- Ge-Ge scission by HF₂⁻(aq) (Ge model cluster: GeH₂(OH)-GeH₃), extra explicit H2O: 3, etchant: 1 mol/L, pathway: direct, no adduct: ωB97M-V/C-PCM//B3LYP-D4 (remark: this method missed its lab check; the vibrations don't confirm a saddle) free energy of TS1 (forming Ge-F, breaking Ge-Ge) relative to isolated reactants at 25 °C 123.3 kJ mol⁻¹
- the aqueous cleavage of the Si-C bond of SiF3-CH3 (a cluster model of a low-k organosilicate) by HF2⁻, 6 further explicit waters, etchant at 1 mol/L, associative path: PBE0-D3(BJ)/SMD//B3LYP-D4 (remark: this method missed its lab check; no saddle was found, so a constrained structure stands in for it) relative Gibbs energy of TS1 (Si-F bond forming and H transfer, 25 °C, separated reactants taken as zero) 43.0 kJ mol⁻¹
- aqueous oxidation of the Si-Si bond of Si(OSiH3)2(SiH3)-SiH3 (a cluster model of silicon under its native oxide) by HO2⁻, microsolvated by 3 additional H2O, c(etchant) = 1 mol/L, oxidation in multiple steps: LC-ωPBE-D3(BJ)/SMD//B3LYP-D4 (remark: this method missed its lab check; no saddle was found, so a constrained structure stands in for it) relative Gibbs energy of TS1 (Si-O formation, 25 °C, separated reactants taken as zero) 28.4 kJ mol⁻¹
- aqueous reaction in which H₂O₂ oxidizes SiF₃-H at its Si–H bond, microsolvated by 3 additional H2O, c(etchant) = 1 mol/L, oxidation in multiple steps: ωB97M-V/C-PCM//B3LYP-D4 (remark: this method missed its lab check; no saddle was found, so a constrained structure stands in for it; in ωB97M-V/SMD it lies below a neighboring minimum, so is no barrier from that side) relative Gibbs energy of TS1 (Si-O bond forming and H transfer, 25 °C, separated reactants taken as zero) 24.1 kJ mol⁻¹
- cleavage of the Si-O bond in the hydrogen silsesquioxane model cluster SiH₃-OSiH₃ by aqueous HF, 3 additional explicit H₂O, etchant at 1 mol L⁻¹, associative reaction path: LC-ωPBE-D3(BJ)/SMD//B3LYP-D4 (remark: this method missed its lab check; in ωB97M-V/SMD it lies below a neighboring minimum, so is no barrier from that side) relative Gibbs free energy of TS1 (Si-F bond forming and 2 H transfers, 25 °C, separated reactants set to zero) 48.7 kJ mol⁻¹, Gibbs free energy of TS2 (2 H transfers) relative to the separated reactants at 25 °C 46.2 kJ mol⁻¹
- hydrolytic Si–O bond scission in water for the SiH₂(OH)–OSiH₃ cluster model of hydrogen silsesquioxane (HSQ), associative reaction in pure water with 3 more waters included explicitly: LC-ωPBE-D3(BJ)/SMD//B3LYP-D4 (remark: this method missed its lab check; in ωB97M-V/SMD it lies below a neighboring minimum, so is no barrier from that side) relative Gibbs free energy of TS1 (Si-O bond forming and 2 H transfers, 25 °C, separated reactants set to zero) 75.4 kJ mol⁻¹, Gibbs free energy ΔG at 25 °C of the second transition state, in which the Si–O bond breaks and H is transferred, referenced to infinitely separated reactants 77.1 kJ mol⁻¹
- the aqueous cleavage of the Mo-O bond of MoO2(OH)-OMoO2OH (a cluster model of MoO3) by HF with H3O⁺, 3 further explicit waters, etchant at 1 mol/L, its parts already together, a path on which the metal first binds the new group: r2SCAN-D4/SMD//B3LYP-D4 (remark: this method missed its lab check; in ωB97M-V/SMD it lies below a neighboring minimum, so is no barrier from that side; includes the metal's uptake of water; the metal may hold too few waters; forms with a further bridge, which can be much lower, were left out) relative Gibbs energy of TS1 (Mo-F bond forming and H transfer, 25 °C, separated reactants taken as zero) 21.7 kJ mol⁻¹, free energy of the third transition state (Mo-O bond breaking) with respect to the isolated reactants at 25 °C 27.1 kJ mol⁻¹
- splitting of the Si-H bond of the SiGe model compound Si(GeH₃)F₂-H by the F⁻ anion in water, 3 additional explicit H₂O, etchant at 1 mol L⁻¹, associative reaction path: PBE0-D3(BJ)/SMD//B3LYP-D4 (remark: this method missed its lab check; no saddle was found, so a constrained structure stands in for it; in ωB97M-V/SMD it lies below a neighboring minimum, so is no barrier from that side) relative Gibbs energy of TS1 (Si-F formation, 25 °C, separated reactants taken as zero) 35.0 kJ mol⁻¹
- breaking of the Si-O bond in a cluster model of SiO₂, SiF₃-OSiH₃, on reaction with H₂SO₄ in the aqueous phase, 3 extra explicit H2O, [preassociated etchant] = 1 M, associative mechanism: ωB97M-V/SMD//B3LYP-D4 (remark: this method missed its lab check; in ωB97M-V/SMD it lies below a neighboring minimum, so is no barrier from that side) relative Gibbs energy of TS1 (Si-O formation, 25 °C, separated reactants taken as zero) 37.3 kJ mol⁻¹, relative Gibbs energy of TS2 (hydrogen transfer, 25 °C, separated reactants as zero) 59.8 kJ mol⁻¹
- Ge(GeH₃)₂(SiH₃)-H + OH⁻ (aqueous Ge-H cleavage, SiGe cluster model), extra explicit H2O: 3, etchant: 1 mol/L, pathway: direct, no adduct: PBE0-D3(BJ)/SMD//B3LYP-D4 (remark: this method missed its lab check; no saddle was found, so a constrained structure stands in for it) Gibbs free energy change from the isolated reactants to the first transition state, where the germanium–oxygen bond forms and the germanium–hydrogen bond breaks, at 25 °C 126.5 kJ mol⁻¹
- breaking of the Si-O bond in a cluster model of SiO₂, SiF₃-OSiF₃, on reaction with F⁻ in the aqueous phase, 3 additional explicit H₂O, etchant at 1 mol L⁻¹, associative reaction path: LC-ωPBE-D3(BJ)/SMD//B3LYP-D4 (remark: this method missed its lab check; no saddle was found, so a constrained structure stands in for it) relative Gibbs energy of TS1 (Si-F formation, 25 °C, separated reactants taken as zero) 35.1 kJ mol⁻¹
- Si-Ge bond oxidation in an aqueous medium with H₂O₂ as the oxidizing agent (SiGe represented by a SiH(GeH₃)(OH)-GeH₃ cluster), microsolvated by 3 additional H2O, c(etchant) = 1 mol/L, oxidation in multiple steps: LC-ωPBE-D3(BJ)/SMD//B3LYP-D4 (remark: this method missed its lab check; in ωB97M-V/SMD it lies below a neighboring minimum, so is no barrier from that side) relative Gibbs energy of TS1 (Si-O bond forming and H transfer, 25 °C, separated reactants taken as zero) 75.8 kJ mol⁻¹, relative Gibbs energy of TS2 (hydrogen transfer, 25 °C, separated reactants as zero) 81.5 kJ mol⁻¹